Computed values

PW91 predicts that ordered Cs0.75Rb0.25 (space group Fm-3m) ((111) plane strained biaxially by +1%) has a volume of 82 Å³ per atom.

GGA-PBEsol predicts that B27 titanium monosilicide ((010) plane strained biaxially by +3%) (remark: doubtful) has a strain-induced change in total energy of 21.50 meV per atom.

DFT-LDA predicts that Mg4SSeTe2 (space group Pm) has a volume of 28 Å³ per atom.

GGA-PBEsol gives tetragonal PTO (pressure: 7.5 GPa) an a-axis lattice constant of 3.861 Å, a length of lattice vector c of 3.936 Å, a density of 8.576 g/cm3, a mean NN distance of 2.017 Å, a d_min(Pb–first shell) of 2.564 Å and a d_max from Pb to its first coordination shell of 2.740 Å. Experiment gives PbTiO3 (P4mm) at ambient pressure a density of 7.9 g/cm³ (single crystal). Experiment gives PbTiO3 (tetragonal perovskite, P4mm) at ambient pressure a = 3.899, c = 4.153 Å (298 K).

GFN1-xTB (tight binding) gives In4As3P (space group P-43m) (+2.4% biaxial strain in the (001) plane, other dimensions held) (remark: without LO-TO splitting) a highest optical phonon frequency at Γ of 295 cm^-1.

GFN1-xTB (tight binding) gives AlB7P8 (space group Pmm2) a volume of 17 Å³ per atom.

r2SCAN meta-GGA gives BiLaO6ScTi (space group Pm) (remark: doubtful) an electronic density of states near the Fermi level (within about 0.2 eV) of 0.037 states/eV per atom.

GGA-PBE predicts that C2NbV (space group R-3m) has an electronic density of states near the Fermi level (within about 0.2 eV) of 0.447 states/eV per atom and an average vF of 4.700 10⁵ m/s.

GGA-PBEsol predicts that HfO8Sn3 (space group Pmmm) has an ε(0) of 15.

RPBE predicts that AlInGa6P2As6 (space group Cm) (+2.25% shear strain between [100] and [010]) has a calculated minimum vertical band gap of 0.820 eV.

MACE-MPA-0 (machine-learned potential) gives Ni3PdSi4 (space group Pm) a volume of 13 Å³ per atom.

r²SCAN+D3(BJ) predicts that HfSe2TaTe2 (space group Cm) has a volume of 26 Å³ per atom.